DFT results

According to hybrid DFT (HSE06), Cu substituting for Co (8-fold site) in Co5Si3 (space group P63/mcm) (1 in 20) (remark: doubtful: the cells may be in different spin or electronic states, so their differences needn't come from the stated change) has a substitution energy of 1.43 eV.

According to DFT (r2SCAN), Cd substituting for Mg in Mg6Si2N (space group Fm-3m) (1 in 48) has a substitution energy of 0.94 eV.

According to DFT (PBEsol), Mo_Zr (site 2 of 2) in Hf4Zr3N8 (space group #12) (1 in 6) has a substitution energy of 3.31 eV.

At the DFT-LDA level, Br substituting for B in V3B2 (space group P4/mbm) (1 in 12) (remark: doubtful: it includes the strain energy of another functional's geometry) shows a substitution energy of 4.62 eV.

At the DFT (r2SCAN) level, In substituting for Nb in Li2NbO3 (space group C2/m) (1 in 6) shows a substitution energy of 2.69 eV.

According to PET-OMAD-S (machine-learned potential), Nb_Ag (site 1 of 2) in Ag3PS4 (space group #31) (1 in 12) has a substitution energy of 0.41 eV.

According to PET-OMat-S+D3(BJ) (machine-learned potential), Al_Cd in AgCdInSe3 (space group #8) (1 in 6) has a substitution energy of -0.43 eV.

According to PET-MAD-S 1.6 (machine-learned potential), Si_Ga (next to 2 As and 2 P) in Ga5P2As2Sb (space group #5) (1 in 15) has a substitution energy of 0.98 eV.

At the MACE-MPA-0+D3(BJ) (machine-learned potential) level, In_Ge in chalcopyrite CdGeAs2 (1 in 8) shows a substitution energy of -0.01 eV.

At the hybrid DFT (HSE06) level, Sn_As (site 2 of 4) in Ga8P3As4Sb (space group #6) (1 in 8) (remark: doubtful: it includes the strain energy of another functional's geometry) shows a substitution energy of 2.04 eV.

According to r²SCAN+rVV10, Cu substituting for Mn in a sheet of HMnCl3 (1 in 6) (remark: not the ground state; doubtful: the cell isn't fully relaxed) has a substitution energy of 2.81 eV.

According to r²SCAN+SOC, Sn substituting for In in Mg4Pt2InAl (space group P-6m2) (1 in 4) has a substitution energy of -0.18 eV.

At the HSE06+D3(BJ) level, As substituting for S (site 4 of 5) in W3MoS5Te3 (space group Pm) (1 in 10) (remark: doubtful: it includes the strain energy of another functional's geometry) shows a substitution energy of 2.05 eV.

At the DFT (r2SCAN) level, Li_Cu in SrNiCuGa (space group #160) (1 in 8) shows a substitution energy of 0.18 eV.

At the SOGGA level, Zn_Ga in LaRh2GaGe (space group #107) (1 in 5) (remark: doubtful: it includes the strain energy of another functional's geometry) shows a substitution energy of 0.90 eV.

At the MACE-MPA-0 (machine-learned potential) level, Pb_Bi in LaBiO2Te (space group #107) (1 in 5) shows a substitution energy of -0.31 eV.

At the r²SCAN+SOC level, In substituting for Si in Co2HfSi2 (space group I4/mmm) (1 in 10) (remark: doubtful: it includes the strain energy of another functional's geometry) shows a substitution energy of 3.14 eV.

At the r²SCAN+SOC level, W_Nb (next to 8 Nb) in Nb3Rh (space group #123) (1 in 24) (remark: doubtful: it includes the strain energy of another functional's geometry) shows a substitution energy of 0.26 eV.

According to DFT (PBEsol), Na_Ca in a sheet of CaTlBr3 (1 in 6) has a substitution energy of 3.61 eV.

According to DFT (PBEsol), Zr_Y (next to 2 As and 4 Se) in Y4AsSe3 (space group #139) (1 in 16) has a substitution energy of 1.53 eV.

At the DFT (PBEsol) level, Y_Ag in alpha′-Ag3In (space group #221) (1 in 24) (remark: doubtful) shows a substitution energy of -0.69 eV.

According to OFR2, Na_Ca in Ba2CaBiO6 (space group #148) (1 in 4) (remark: doubtful: it includes the strain energy of another functional's geometry) has a substitution energy of 5.03 eV.

According to DFT (PBEsol), Al_V in trirutile Ta2VO6 (1 in 4) (remark: not the ground state) has a substitution energy of -1.39 eV.

According to SevenNet-0 (machine-learned potential), Zn_Al (site 1 of 2) in Sc4Al3N7 (space group #12) (1 in 9) has a substitution energy of 3.03 eV.